Computed values

[r²SCAN] orthorhombic scandium palladium boride (ScPdB₄) [Pbam]: plasma energy ħω_p = 2.99 eV, RMS Fermi velocity = 3.30 ×10⁵ m/s, product of electrical resistivity ρ and carrier mean free path λ = 19.4 ×10⁻¹⁶ Ω m², lowest free-carrier plasma energy = 2.20 eV, ħω_p (max) = 3.78 eV, resistivity scaling figure of merit ρλ for the best axis = 12.5 ×10⁻¹⁶ Ω m²